DFT results

compound; system; method; remark; result
perfect crystal of bcc Mo; T = 0 K, pulled ⊥ (321), fixed transverse lattice, no shear, minimal cell (no slip possible), σ > 0 in tension; r2SCAN meta-GGA; -; "stress along the loading direction at 18% strain 39.8 GPa; stress along the loading direction at 21% strain 41.8 GPa; stress along the loading direction at 24% strain 43.2 GPa; stress along the loading direction at 27% strain 44.0 GPa; stress along the loading direction at 30% strain 44.4 GPa; stress along the loading direction at 33% strain 44.6 GPa"
fcc Cu Σ5(210)[001] symmetric tilt grain boundary with substitutional Te; GB coverage of one Te atom per 0.14 nm², uniaxial strain along the GB normal at 0 K with no lateral strain, 30-site bicrystal supercell, shortest dimension 3.6 Å, 12 Å between GBs, zero strain at the solute-free bicrystal length, positive in tension; DFT (PBEsol); not fully relaxed; stress along the loading direction at 18% strain 7.3 GPa
Hg substituting for Al at the Σ7 (321)[-111] symmetric tilt grain boundary in fcc Al; GB coverage of one Hg atom per 0.30 nm², uniaxial strain along the GB normal at 0 K with no lateral strain, 52-site bicrystal supercell, shortest dimension 4.9 Å, 14 Å between GBs, zero strain at the solute-free bicrystal length, positive in tension; RPBE; -; "stress along the loading direction at 0% strain -1.4 GPa; stress along the loading direction at 3% strain 1.1 GPa; stress along the loading direction at 6% strain 2.8 GPa"
Ni substituting for W at the Σ9 (114)[1-10] symmetric tilt grain boundary in bcc W; GB coverage of one Ni atom per 0.21 nm², uniaxial strain along the GB normal at 0 K with no lateral strain, 34-site bicrystal supercell, shortest dimension 4.5 Å, 13 Å between GBs, zero strain at the solute-free bicrystal length, positive in tension; RPBE; -; "stress along the loading direction at 0% strain 9.7 GPa; stress along the loading direction at 3% strain 17.8 GPa; stress along the loading direction at 6% strain 23.9 GPa; stress along the loading direction at 7.5% strain 26.0 GPa; stress along the loading direction at 8.25% strain 26.5 GPa; stress along the loading direction at 9% strain 20.6 GPa"
Σ3 (111)[1-10] symmetric tilt grain boundary in fcc Ir; extension normal to the interface at 0 K, in-plane cell vectors frozen, 12-site bicrystal, minimum width 2.7 Å, interfaces 13 Å apart, 450 eV kinetic energy cutoff, strain relative to the solute-free bicrystal length, tensile stress positive; DFT (PBEsol); not fully relaxed; "stress along the loading direction at 12.75% strain 20.9 GPa; stress along the loading direction at 13.5% strain 28.2 GPa; stress along the loading direction at 15% strain 30.0 GPa"